First-principles data

BH₃(ads) on Rh(211) at a preadsorbed hfac coverage of 1.7 nm⁻², 1.78 nm² cell, hfac: hexafluoroacetylacetonate by rev-vdW-DF2 (remark: the layer has a lower arrangement that the search missed; the search may have missed a lower arrangement of the layer) -> shortest bond from adsorbate B to surface Rh 2.10 Å, shortest bond from adsorbate H to surface Rh 1.82 Å, B-H bond length within the adsorbate 1.31 Å